Y<sub>2</sub>Ag<sub>2</sub>Te [P-6m2, no. 187], cell parameters taken from Y<sub>2</sub>Cu<sub>2</sub>Te by HSEsol (remark: without LO-TO splitting) → highest Γ-point phonon frequency 328 1/cm
tetragonal CsCdTlF₄ [I4mm, No. 107] by AK13 → m<sub>e</sub>* 0.82 m_e
MgRh<sub>3</sub>B [Pm-3m, no. 221] by LDA (remark: without LO-TO splitting) → highest Γ-point phonon frequency 630 1/cm
Cs<sub>2</sub>Pb<sub>2</sub>O<sub>3</sub> [R-3m, no. 166] by PBEsol → bulk elastic modulus 22 GPa
NbMoN<sub>2</sub> [Pmc2<sub>1</sub>, no. 26] by r²SCAN → DOS within ~0.2 eV of E<sub>F</sub> 0.402 states/eV per atom
TiPd<sub>2</sub> [I4/mmm, no. 139], +3% axial strain in the [100] direction by HSE06 → calculated band gap 0.00 eV
TaTiRh<sub>4</sub>Al<sub>6</sub> [I4/mmm, no. 139] by mBEEF → DOS within ~0.4 eV of E<sub>F</sub> 0.323 states/eV per atom, alloy formation enthalpy from the P4/mmm parent compounds TiRh<sub>2</sub>Al<sub>3</sub> and TaRh<sub>2</sub>Al<sub>3</sub> -9.803 meV atom⁻¹
Fr2PdH6 [Fm-3m] by TASK → m<sub>e</sub>* 1.29 m_e